Calculated properties

At the r2SCAN+rVV10 level, germanium telluride (GeTe) (Pnma) (calculated at 600 K) shows a median phonon group velocity (heat-carrying modes, κ_max direction) of 1.5 km s⁻¹ and a κ-weighted median phonon lifetime for transport along the most conductive direction of 5.6 ps. At the r2SCAN+U level, Ca2BiMnO6 (Cmc21) (at 300 K) shows a median phonon group velocity (heat-carrying modes, minimum-κ direction) of 1.7 km s⁻¹ and a median lifetime of heat-carrying phonons along the direction of lowest thermal conductivity of 5.5 ps. According to r²SCAN, Li2CdSiO4 (Pnma) (at 300 K) has a median phonon group velocity (heat-carrying modes, κ_max direction) of 2.2 km s⁻¹ and a κ-weighted median phonon lifetime for transport along the most conductive direction of 16 ps. According to r2SCAN+rVV10, PdSe6Br2 (P-1) (calculated at 300 K) has a median phonon group velocity (heat-carrying modes, minimum-κ direction) of 0.82 km s⁻¹ and a median lifetime of heat-carrying phonons along the direction of lowest thermal conductivity of 6.9 ps. According to r²SCAN, barium tetragermanate (BaGe4O9) (P321) (calculated at 600 K) has a median phonon group velocity (heat-carrying modes, minimum-κ direction) of 1.8 km s⁻¹ and a median lifetime of heat-carrying phonons along the direction of lowest thermal conductivity of 7.2 ps. According to r²SCAN, Ca3YRhO6 (R-3c) (calculated at 300 K) has a median phonon group velocity (heat-carrying modes, κ_max direction) of 2.8 km s⁻¹ and a κ-weighted median phonon lifetime for transport along the most conductive direction of 3.2 ps. At the r2SCAN+rVV10 level, MgSb2Te4 (R-3m) (calculated at 300 K) shows a median phonon group velocity (heat-carrying modes, κ_max direction) of 1.1 km s⁻¹ and a κ-weighted median phonon lifetime for transport along the most conductive direction of 8.7 ps. At the r2SCAN+rVV10 level, CmHBr2 (P6_3/mmc) (calculated at 300 K) shows a median phonon group velocity (heat-carrying modes, minimum-κ direction) of 1.0 km s⁻¹ and a median lifetime of heat-carrying phonons along the direction of lowest thermal conductivity of 57 ps. According to r²SCAN, molybdenum(VI) oxide (MoO3) (P6_3/m) (calculated at 300 K) has a median phonon group velocity (heat-carrying modes, κ_max direction) of 2.9 km s⁻¹ and a κ-weighted median phonon lifetime for transport along the most conductive direction of 4.8 ps. According to r2SCAN+rVV10, PtGe2Te2S2 (C2/m) (calculated at 600 K) has a median phonon group velocity (heat-carrying modes, κ_max direction) of 1.6 km s⁻¹ and a κ-weighted median phonon lifetime for transport along the most conductive direction of 15 ps. According to r²SCAN, TiP2S6 (Fdd2) (calculated at 300 K) has a median phonon group velocity (heat-carrying modes, κ_max direction) of 2.3 km s⁻¹ and a κ-weighted median phonon lifetime for transport along the most conductive direction of 16 ps. According to r²SCAN, SrPtIrO6 (P312) (calculated at 600 K) has a median phonon group velocity (heat-carrying modes, κ_max direction) of 1.9 km s⁻¹ and a κ-weighted median phonon lifetime for transport along the most conductive direction of 6.0 ps. According to r2SCAN+rVV10, tetradymite (Bi2Te2S) (calculated at 300 K) has a median phonon group velocity (heat-carrying modes, minimum-κ direction) of 0.96 km s⁻¹ and a median lifetime of heat-carrying phonons along the direction of lowest thermal conductivity of 97 ps. At the r²SCAN level, ThTa2O7 (C2/m) (calculated at 300 K) shows a median phonon group velocity (heat-carrying modes, minimum-κ direction) of 2.2 km s⁻¹ and a median lifetime of heat-carrying phonons along the direction of lowest thermal conductivity of 4.2 ps. According to r²SCAN, BaSnSi2O6 (Cmcm) (calculated at 600 K) has a median phonon group velocity (heat-carrying modes, κ_max direction) of 2.3 km s⁻¹ and a κ-weighted median phonon lifetime for transport along the most conductive direction of 1.3 ps. According to r2SCAN+rVV10, Ag2AsPS4 (P1) (calculated at 300 K) has a median phonon group velocity (heat-carrying modes, κ_max direction) of 1.4 km s⁻¹ and a κ-weighted median phonon lifetime for transport along the most conductive direction of 10 ps.